Calculated properties

compound	symmetry	case	theory	remark	result	experiment
MgAgAs-type PtTiGe	-	(001) in-plane biaxial strain of +0.8%	GGA-PBEsol	-	hole mass (harmonic mean over directions) 0.648 m_e; energy relative to the unstrained cell 1.216 meV/atom; mean in-plane stress, positive in tension 1.506 GPa	-
Co6NbMo	P4/mmm, No. 123	-	GGA-PBEsol	-	energy of formation -0.14 eV per atom	-
WTiN2	R-3m, No. 166	at p = 6 GPa	LDA	-	volume 9.3 Å³ per atom	-
calcium hydride chloride	-	atomically thin sheet	GGA-PBEsol	-	electron affinity 2.62 eV	-
RbGaF4	I-4m2	-	HSE06@PBE	-	calculated band gap 8.01 eV	-
SnGe2N4	Imma	-	GGA-PBEsol	-	volume 11.0 Å³ per atom	-
Ga5P2As2Sb	Cm	-3% biaxial strain in the (001) plane	MACE-MPA-0 (machine-learned potential)	-	energy relative to the unstrained cell 15.16 meV/atom; mean in-plane stress, positive in tension -3.511 GPa	-
Ge2BiIn3Te8	Pm, No. 6	-	r²SCAN	-	mean distance from the In site to its 6 nearest neighbours 3.094 Å	-
Mo7NbN8	P3m1, No. 156	uniaxially strained by -3% along [0001]	GGA-PBEsol	-	volume 9.9 Å³ per atom	-
ZrHfN	Cmmm, No. 65	-3.6% biaxial strain parallel to (100), zero out-of-plane strain	GGA-PBE	-	mean distance to the nearest neighbour 2.198 Å; shortest distance from Zr to its first shell of neighbours 2.187 Å; longest distance from Zr to its first shell of neighbours 2.191 Å	-
cubic perovskite barium titanate	-	-	GGA-PBEsol	-	Poisson's ratio (Hill average) 0.233; longitudinal speed of sound in a polycrystal 7.353 km/s; transverse speed of sound in a polycrystal 4.341 km/s; elastic Debye temperature 616.4 K	BaTiO3 (P4mm): Poisson's ratio = 0.3 (ceramic, approximate value), longitudinal speed of sound = 5.65 km/s (density 5.5 g/cm3), transverse speed of sound = 3.16 km/s (ceramic, poled, 90° cut to poling axis)
TiPb9O11	P4, No. 75	-	HSE	-	calculated band gap 2.45 eV	-
ideal β-cristobalite germanium dioxide	-	(110) in-plane biaxial strain of -1%	GGA-PBEsol	doubtful	energy relative to the unstrained cell 2.384 meV/atom	-
Al3NPAs	P3m1, No. 156	-	PET-OMAD-S (machine-learned potential)	-	lowest optical phonon at the zone centre (negative if imaginary) 67.76 cm⁻¹	-
In2AlN3	P-3m1, No. 164	using the AlSc2N3 cell parameters	GGA-PBE	-	lowest optical phonon at the zone centre (negative if imaginary) 130.2 cm⁻¹	-
NiMg3C4	Immm, No. 71	-	PET-OMat-S (machine-learned potential)	-	volume 10.8 Å³ per atom	-